{"compound": "Au-In compound Au6In", "space_group": "P4/mmm, no. 123", "system": "magnesium replacing indium (Mg_In), 1/4 substitution", "method": "MS0", "remark": "doubtful: the k-mesh, or the interpolation on it, may be too coarse", "D(E) averaged from about 0.4 eV below to about 0.4 eV above EF [states/eV per atom]": 0.309}
{"compound": "zirconium titanium nitride Zr5Ti3N8", "space_group": "P2/m, no. 10", "system": "neutral zirconium-on-titanium antisite defect (Zr_Ti) (site 2 of 3), 32 atoms/cell", "method": "HSE06", "D(E) averaged from about 0.4 eV below to about 0.4 eV above EF [states/eV per atom]": 0.303}
{"compound": "tantalum niobium carbide TaNbC", "space_group": "P3m1, no. 156", "system": "vanadium replacing niobium, V doping level: 11.1%", "method": "r²SCAN", "D(E) averaged from about 0.4 eV below to about 0.4 eV above EF [states/eV per atom]": 0.309}
{"compound": "barium copper bismuth oxide Ba2Cu3BiO6", "space_group": "P4/mmm, no. 123", "method": "LDA", "D(E) averaged from about 0.4 eV below to about 0.4 eV above EF [states/eV per atom]": 0.488}
{"compound": "zirconium vanadium antimonide Zr6VSb2", "space_group": "P31m, no. 157", "system": "neutral hydrogen in an interstitial position (H_i), 27 atoms/cell", "method": "HSE06", "D(E) averaged from about 0.4 eV below to about 0.4 eV above EF [states/eV per atom]": 0.619}
{"compound": "Mg-Au-Ga compound Mg5Au6Ga", "space_group": "C2/m, no. 12", "method": "LDA", "remark": "doubtful", "D(E) averaged from about 0.4 eV below to about 0.4 eV above EF [states/eV per atom]": 0.318}
{"compound": "Ta2CN", "space_group": "P-3m1", "system": "P substituting for N, 1 in 8", "method": "PBEsol", "D(E) averaged from about 0.4 eV below to about 0.4 eV above EF [states/eV per atom]": 0.422}
{"compound": "TiPd4Ni3Ge4", "space_group": "P-42m", "method": "r²SCAN", "D(E) averaged from about 0.4 eV below to about 0.4 eV above EF [states/eV per atom]": 0.652, "spin polarization near the Fermi level [%]": 1.89, "largest local spin magnetic moment μ_spin [μB]": 0.416}
{"compound": "titanium palladium germanide TiPdGe", "space_group": "P-62m, no. 189", "system": "antimony replacing palladium (Sb_Pd), Sb doping level: 11.1%", "method": "v2-sregTM", "D(E) averaged from about 0.4 eV below to about 0.4 eV above EF [states/eV per atom]": 0.684}
{"compound": "platinum gallium oxide Pt3GaO8", "space_group": "R-3m, no. 166", "system": "germanium replacing gallium (Ge_Ga), 1/4 substitution", "method": "BEEF-vdW", "D(E) averaged from about 0.4 eV below to about 0.4 eV above EF [states/eV per atom]": 0.574}
{"compound": "Zr-Co-Pt compound ZrCoPt2", "space_group": "P4/mmm, no. 123", "method": "PBEsol", "D(E) averaged from about 0.4 eV below to about 0.4 eV above EF [states/eV per atom]": 0.607, "spin polarization near the Fermi level [%]": -53.25, "largest local spin magnetic moment μ_spin [μB]": 0.850}
{"compound": "Ba-Ca-Al compound BaCa3Al8", "space_group": "Cm, no. 8", "method": "optPBE-vdW", "D(E) averaged from about 0.4 eV below to about 0.4 eV above EF [states/eV per atom]": 0.517}